Simulation summary

When Hf_Si–Liᵢ in quartz (O₂Si) (P3₂21, No. 154) (charge 0, spin 1/2, about C2 symmetry, nucleus: Si with 4 O at 1.60 to 1.63 Å, 3.17 Å from the atom with the most spin, mean of 2 alike) is calculated with DD-PBE0 on HSE06 geometries (remark: this charge is never the stable one), the net spin on the atom (in its Voronoi cell) is 0.004 electrons. We ran r2SCAN-D4/SMD//B3LYP-D4 on neutral Si–N hydrolysis of Si(NH₂)₂(OH)-NHSiH₃ (Si3N4 cluster model) in water (associative path, 1 extra explicit water, pure water) (remark: this method missed its lab check; ωB97M-V's Si-N barriers are far below those from measured etch rates) and found that its Gibbs energy barrier at 25 °C (largest rise from the reactants or any minimum reached first) is 56.5 kJ/mol and its log10 of the Eyring rate per bond in s⁻¹ (25 °C, in pure water) is 2.9. We ran HSE06-D3(BJ)//r2SCAN+rVV10 on the reaction AlCl3 → AlCl2* + Cl* (dissociative adsorption) on bare Si(100), with buckled dimers (p(2×2)) (1.18 nm² cell) (remark: not checked against measurements) and found that its adsorption energy before reaction (negative if bound) is -2.38 eV, its reaction energy (from the separated reactants to the product) is -2.14 eV and its reaction energy (from the separated reactants to the product, at the best site found) is -2.44 eV. When P_Si–Ti_Hf in hafnon (HfO₄Si) (charge -3, spin 1, about C1 symmetry, nucleus: Hf with 8 O at 2.11 to 2.35 Å, 3.55 Å from the atom with the most spin) is calculated with r2SCAN on HSE06 geometries (remark: hardly checked against measurements for such a metal; the isotropic part lacks core polarization), the isotropic ¹⁷⁷Hf hyperfine coupling a is 4.67 MHz and the axial ¹⁷⁷Hf hyperfine coupling b (A∥ = a + 2b) is -0.14 MHz. We ran r2SCAN+rVV10 on a surface Ru atom (bonded to 3 H and 9 Ru, and to C of the adsorbate; 0.3 Å above the adsorbate-free surface's top heavy atom) beside intact adsorbed CF3 on Ru(0001), with a full layer of H in fcc hollows (coverage 0.99 per nm²) (remark: at best metastable, as a reacted form is lower) and found that its bond length Ru-H is 1.79 Å, its shortest bond length Ru-Ru is 2.74 Å, its longest bond length Ru-Ru is 2.86 Å and its bond length Ru-C (to the adsorbate) is 2.14 Å. When subsurface interstitial N under the Si/Ti-terminated Ti5Si3(0001) surface (the most weakly bound atom of an adsorbed layer of 10.4 N atoms/nm² (5 per cell), with the others left on the surface, most stable site 2.15 to 4.3 Å deep) is calculated with BEEF-vdW on rescaled rev-vdW-DF2 geometries (remark: the same calculation in rev-vdW-DF2 missed its lab check on pure metals; metastable, as a structure with one of the layer's atoms under the surface lies lower; reference state: metastable, as a structure with one of the layer's atoms under the surface lies lower), the energy relative to N on the surface is -3.19 eV. We ran PBEsol on O diffusion along the Σ7 (321)[-111] symmetric tilt grain boundary in fcc Au (remark: the same calculation in r2SCAN missed its lab check) and found that its segregation energy from its most stable site in bulk Au (negative if bound) is -0.59 eV. When an O atom (bonded to 1 In and 2 Zn; to 1 In, 1 Ga and 2 Zn without the defect; 2.30 Å from the defect) at an O vacancy (charge +2; the missing O was bonded to 1 In, 1 Ga and 1 Zn; nearest metals In at 2.1 Å, Zn at 2.3 Å, Ga at 2.6 Å, Ga at 3.7 Å and Ga at 3.9 Å) in amorphous oxide with a metal composition of In:Ga:Zn = 1:2:1 is calculated with LAK on r2SCAN geometries (remark: such values missed their lab check; a learned potential made the glass), the quadrupole coupling C_Q of ¹⁷O is 6.04 MHz. When the decomposition of surface-bound CH₃CH(CH₃)OH to surface-bound CH₃CH(CH₃)O and H on Mo(110) with 1.8 coadsorbed CH₂CHCHCH₂ per nm² (slab cell with a surface area of 1.12 nm²) is calculated with harmonic transition-state theory on rev-vdW-DF2 (remark: this method missed its lab check on clean surfaces' barriers; the layer has a lower arrangement that the search missed; may be too fast, as any rise to the separated fragments isn't counted), the log10 of the forward rate constant in s⁻¹ (200 °C) is 11.6, the log10 of the forward rate constant in s⁻¹ (300 °C) is 11.8 and the log10 of the forward rate constant in s⁻¹ (400 °C) is 12.0. When an extra Mn atom in porous OSG (SiCOH) with CH3:Si = 2:3 (EF = (E_VBM + E_CBM)/2) is calculated with r2SCAN+rVV10 on r2SCAN geometries (remark: not checked against measurements; the glass is a bond-switching model; a higher charge may be more stable; no lower charge was tried), the most stable charge state is 1 e. We ran ωB97M-V//r2SCAN+rVV10 on ZrCl4 adsorbed on bare Ge(111), with adatoms and rest atoms (2×2) (coverage 0.60 per nm², intact) (remark: the same calculation in r2SCAN+rVV10 missed its lab check) and found that its adsorption energy (negative if bound) is -1.22 eV. When Ti-O bond breaking by HF₂⁻(aq) in TiO₂ modeled as a Ti(OH)₃-OTi(OH)₃ cluster (plus 2 explicit H2O, etchant conc. 1 M, route beginning with attachment of the incoming group to the metal) is calculated with ωB97M-V/SMD//B3LYP-D4 (remark: this method missed its lab check; the change with temperature is unreliable; the metal has fewer neighbors than in many solids, so may react far more easily than its film; the metal may hold too few waters; ωB97M-V's barriers on metals are below measured ones; forms with a further bridge, which can be much lower, were left out), the Gibbs energy barrier at 80 °C (largest rise from the reactants or any minimum reached first) is 39.9 kJ/mol and the log10 of the Eyring rate per bond in s⁻¹ (80 °C, 1 mol/L of etchant) is 7.0. When the third transition state in the aqueous oxidation of the Ge-Ge bond of Ge(OH)3-GeH3 (a cluster model of germanium) by peracetic acid with HF (3 further explicit waters, etchant at 1 mol/L, its parts already together, multistep oxidation; at this point: Ge-O forms) is calculated with ωB97M-V/SMD//B3LYP-D4, the Ge-Ge Wiberg bond order (bond to the leaving group) is 0.90, the intrinsic atomic orbital charge on the central Ge is 1.33 e, the intrinsic atomic orbital charge on the leaving Ge is 0.33 e and the Ge-O Wiberg bond order (forming bond) is 0.13. When N₂OSi₂ (Cmc2₁, No. 36) (sinoite-type, c < b < a setting, (100)[001] shear, all other stress components relaxed) is calculated with r2SCAN, the distance between the Si-O neighbours that the load stretches most (at 33.2% shear strain) is 1.697 Å, the distance between the Si-O neighbours that the load stretches most (at 34.1% shear strain) is 1.706 Å and the distance between the Si-O neighbours that the load stretches most (at 35% shear strain) is 1.721 Å. When Bi on Se's site in MgZnSe2 (P-4m2) (an ordered alloy) is calculated with r2SCAN+rVV10 (remark: the spin is unsure), the unpaired electrons (charge +3) is 0.0, the unpaired electrons (charge 0) is 1, the unpaired electrons (charge -1) is 0.0 and the local moment on the Bi atom (charge 0, in its PAW sphere) is 0.48 μB. We ran ωB97X-D3(BJ) on the gas-phase ligand-exchange reaction Ta(CH₃O)₅ + Zn(C₂H₅)₂ → Ta(C₂H₅)(CH₃O)₄ + Zn(C₂H₅)(CH₃O) and found that its reaction entropy at 298 K and 1 bar is 14.0 J/(mol K) and its zero-point contribution to the reaction enthalpy is -1.0 kJ/mol. When the reaction Al(CH3)* + H* → Al* + CH4* on Rh(100) is calculated with harmonic transition-state theory on rev-vdW-DF2 (remark: this method missed its lab check on barriers), the log10 of the forward rate constant in s⁻¹ (200 °C, per site at unit coverages) is -2.3, the log10 of the forward rate constant in s⁻¹ (300 °C, per site at unit coverages) is 0.3, the log10 of the forward rate constant in s⁻¹ (400 °C, per site at unit coverages) is 2.1 and the log10 of the backward rate constant in s⁻¹ (300 °C, per site at unit coverages) is 2.7. We ran r2SCAN+rVV10 on the etch step (*N)2SiCl2 + HCl(g) → (*N)SiCl3 + *NH (HCl breaking the Si-N back bond; once the site has reacted with 1 HCl; the site also has a dative bond to *NH2) on β-Si3N4(0001) with 6.0 Cl and 6.0 NH per nm² (1.50 nm² cell) and found that its zero-point correction to the adsorption energy before reaction is 0 eV. We ran DD-r2SCAN on Mg_Ge in hexagonal GeO₂ (M_tot = 1 μ_B at q = -1, M_tot = 0 μ_B at q = -2) and found that its mass-weighted displacement ΔQ between the charge states (-1/-2) is 3.19 amu^½ Å and its largest displacement of an atom between the charge states (-1/-2) is 0.25 Å. We ran r2SCAN on polar Pca2₁ HfO₂ with cation-site fractions of 6.25% La and 6.25% V (fully relaxed at zero stress, one Hf₂₈La₂V₂O₆₄ special quasirandom structure, uniform switching path that exchanges the polar and spacer layers) (remark: not checked against measurements) and found that its energy of the reversed state relative to the start, with the dopants left in place is 2.8 meV per formula unit and its spontaneous polarization (half the charge switched along c) is 40.2 μC/cm². We ran rev-vdW-DF2 on the reaction CH3C* → CH3* + C* on Al/Cu-terminated η2-CuAl(001) (axes b < c < a) and found that its C-C distance in the transition state (breaking bond) is 2.17 Å, its magnitude of the transition state's imaginary frequency (rigid slab) is 439 cm-1, its net Bader charge on the adsorbate in the transition state is -2.09 e and its zero-point correction to the forward barrier is -0.11 eV. When CH₃N(CH)CHC(CH₂)O adsorbed on the (010) surface of NiSi with mixed Ni/Si termination (lattice parameters b < a < c) is calculated with optB88-vdW//rev-vdW-DF2 (remark: the same calculation in rev-vdW-DF2 missed its lab check), the formation energy (against CH4(g), NH3(g), H2O(g) and H2(g)) is 4.16 eV. We ran PBEsol on the band of the O-H stretch of hydrogen-bonded OH bonded to two Hf (the 2nd highest in wavenumber of 3 such; one mode per cell) at the reacting site after the step O-H* + TiCl4 → O-TiCl3* + HCl on hydroxylated (1̄11) surface of monoclinic HfO₂ with 2.3 terminal OH/nm² and 2.3 bridging OH/nm² (1.3 nm² per periodic cell) (remark: not checked against measurements; the product may have lower forms; rough, from few k-points) and found that its infrared intensity (per cell, summed over both in-plane directions) is 2300 km/mol. We ran DD-PBE0 on HSE06 geometries on N_Ga in wurtzite GaN (P6₃mc, No. 186) (charge -2, spin 1, about C1 symmetry, nucleus: Ga with 4 N at 1.91 to 1.94 Å, 2.72 Å from the atom with the most spin) (remark: the state is in doubt; the ground state is unsure) and found that its quadrupole coupling eQVzz/h of ⁶⁹Ga is 22.9 MHz and its net spin on the atom (in its Voronoi cell) is 0.050 electrons.